Calculated properties

Task: estimate the r2SCAN meta-GGA result for CrNi₄Ru in #12.
Answer: formation energy per atom 0.06 eV/atom

Q: What does r²SCAN+rVV10 give for RbPmMgBr₆ in #163?
A: The formation energy per atom is -1.95 eV/atom.

Q: What does r2SCAN meta-GGA give for CuSeO₄ in #2?
A: The formation energy per atom is -0.67 eV/atom.
In experiments on CuSeO4 (phase not stated), the formation enthalpy is -480.33 kJ/mol (single crystal, 298 K, solution calorimetry).

Q: What does r²SCAN+rVV10 give for RbAlUS₄ in #2?
A: The formation energy per atom is -1.61 eV/atom.